First-principles data

Compound, Symmetry, System, Method, Result, experimental value
K3Sb, P63/mmc, -, PBEsol, a-axis lattice constant 6.021 Å; c 10.69 Å; volumetric mass density 2.367 g/cc; ⟨dNN⟩ 3.510 Å; shortest interatomic contact 3.476 Å, "a = 6.03, c = 10.69 Å (α), density 2.36 g/cm³ (hexagonal, Na3As type, X-ray density)"
Sn2Si4CGe5, No. 1, -, r2SCAN, a-axis lattice constant 3.925 Å; lattice parameter b 6.796 Å; c 10.33 Å, -
ordered Sn0.5Si0.5O2, No. 7, "N_O defect (site 3 of 4), 6.25% N", r2SCAN, a-axis lattice constant 5.265 Å; lattice parameter b 5.370 Å; c 9.062 Å; average nearest-neighbor distance at the doped site 1.744 Å; per-atom volume change ΔV/V0 0.695 %, -
zinc-blende BeSe, F-43m, -, r2SCAN, a-axis lattice constant 5.168 Å, "a = 5.139 Å (sphalerite, 298 K)"